| crystal | space group | theory | result |
|---|---|---|---|
| MgCd2Zn2O5 | I-4m2 | MACE-MPA-0 (machine-learned potential) | formation energy from the elements -1.6 eV per atom |
| Hf$_{3}$Sn | Pm$\bar{3}$m | SCAN | D(E) averaged from about 0.2 eV below to about 0.2 eV above E$_{F}$ 0.883 states/eV per atom; ⟨v$_{F}$⟩ 3.410 10⁵ m/s |